DFT results

Sr3Ag2Sn4 (C2/m) by DFT (r2SCAN) -> NN Ag–Sn separation 2.78 Å, NN Sr–Ag separation 3.37 Å, NN Sr–Sn separation 3.42 Å
MgGa3Sn (Pmmn) by DFT (r2SCAN) -> nearest-neighbour spacing d(Ga–Ga) 2.67 Å, NN Mg–Ga separation 2.85 Å, NN Ga–Sn separation 2.86 Å
Dy3 Er1 S8 Tl4 (R-3m) by r2SCAN+rVV10 -> NN Er–S separation 2.72 Å, NN Dy–S separation 2.74 Å, NN Tl–S separation 3.20 Å
Ag2 In1 Mg7 (P3m1) by DFT (r2SCAN) -> NN Mg–Ag separation 2.69 Å, NN Mg–In separation 2.85 Å, nearest-neighbour spacing d(Mg–Mg) 2.95 Å
KNbO2F2 (P21/m) by DFT (r2SCAN) -> NN Nb–O separation 1.80 Å, NN Nb–F separation 2.01 Å, NN K–F separation 2.59 Å
LaPd4Se2 (P42/mnm) by DFT (r2SCAN) -> NN Pd–Se separation 2.59 Å, NN La–Se separation 3.14 Å
C2 Cs2 Pt1 (P-3m1) by DFT (r2SCAN) -> nearest-neighbour spacing d(C–C) 1.27 Å, NN Pt–C separation 1.97 Å, NN Cs–C separation 3.33 Å
Co7 Fe2 Hf3 (R-3m) by DFT (r2SCAN) -> nearest-neighbour spacing d(Co–Co) 2.38 Å, NN Fe–Co separation 2.40 Å, NN Hf–Co separation 2.77 Å, NN Hf–Fe separation 2.82 Å
Ni16 Y7 (I-42m) by DFT (r2SCAN) -> nearest-neighbour spacing d(Ni–Ni) 2.40 Å, NN Y–Ni separation 2.75 Å
monoclinic ErNbO4 by DFT (r2SCAN) -> NN Nb–O separation 1.85 Å, NN Er–O separation 2.29 Å
Cu1 Sc6 Zn3 (P21/m) by DFT (r2SCAN) -> NN Sc–Cu separation 2.58 Å, NN Sc–Zn separation 2.74 Å
BaZn2AlGe (I4mm) by DFT (r2SCAN) -> NN Al–Ge separation 2.63 Å, NN Zn–Al separation 2.64 Å, NN Ba–Ge separation 3.43 Å
Bi1 La1 Pd4 (F-43m) by DFT (r2SCAN) -> nearest-neighbour spacing d(Pd–Pd) 2.74 Å, NN La–Pd separation 3.22 Å, NN Pd–Bi separation 3.22 Å
B10 Gd3 Ni19 (C2/m) by DFT (r2SCAN) -> nearest-neighbour spacing d(B–B) 1.80 Å, NN Ni–B separation 2.03 Å, NN Gd–Ni separation 2.78 Å, NN Gd–B separation 2.79 Å
Ag6 Cu1 S4 (C2) by DFT (r2SCAN) -> NN Cu–S separation 2.40 Å, NN Ag–S separation 2.51 Å
C1 Ti2 Zn1 Zr1 (P4/mmm) by DFT (r2SCAN) -> NN Ti–C separation 2.09 Å, NN Zr–C separation 2.24 Å, NN Zr–Zn separation 2.96 Å